First-principles data

compound  symmetry  case  functional  result
Y₂Sr₂CP₂  No. 187  uniaxial [1-100] strain of +3%  WC  DOS within ~0.2 eV of E_F 0.182 states/eV per atom
rock salt GeC  No. 225  -  PBEsol+D3(BJ)  DOS within ~0.2 eV of E_F 0.408 states/eV per atom; avg. Fermi velocity v_F 6.938 10⁵ m/s; relative energy E_rel (reference: P3m1 structure) 713.6 meV/atom
ZrWSi2  Pmmm  -  DFT-PBEsol  DOS within ~0.2 eV of E_F 0.554 states/eV per atom; avg. Fermi velocity v_F 5.428 10⁵ m/s
InBe₃  No. 187  with the lattice vectors of Be₃Al  DFT-PBEsol  DOS within ~0.2 eV of E_F 0.264 states/eV per atom; avg. Fermi velocity v_F 9.333 10⁵ m/s
In₂Cu  No. 38  under 1.5 GPa  DFT-PBE  DOS within ~0.2 eV of E_F 0.390 states/eV per atom
ordered Mg₀.₇₅Cd₀.₂₅  No. 221  uniaxial [001] strain of +1.6%  SCAN  DOS within ~0.2 eV of E_F 0.389 states/eV per atom; avg. Fermi velocity v_F 10.50 10⁵ m/s
Sn₈AuPd  No. 21  uniaxial [010] strain of +3%  revPBE  DOS within ~0.2 eV of E_F 0.458 states/eV per atom
NbFeAs₂Cl₂  No. 187  (0001) plane strained biaxially by +1%  PBE+D3(BJ)  DOS within ~0.2 eV of E_F 0.575 states/eV per atom; spin polarization near E_F 24.59 %; largest local magnetic moment (spin contribution) 0.406 μB; strain energy per atom 1.211 meV/atom; mean in-plane normal stress in the tension-positive convention 1.092 GPa
PbSi₃CGe₃  No. 25  -  revTPSS  DOS within ~0.2 eV of E_F 0.209 states/eV per atom
HfSn2  P6222  +2.4% biaxial strain in the (0001) plane  DFT-PBE  DOS within ~0.2 eV of E_F 0.458 states/eV per atom; mean in-plane normal stress in the tension-positive convention 4.398 GPa
L10 PtZn  P4/mmm  +0.5% biaxial strain in the (001) plane  revPBE  DOS within ~0.2 eV of E_F 0.215 states/eV per atom; avg. Fermi velocity v_F 11.17 10⁵ m/s
Ni₃Pt₂RuSi₃  No. 38  -  DFT-r2SCAN  DOS within ~0.2 eV of E_F 0.421 states/eV per atom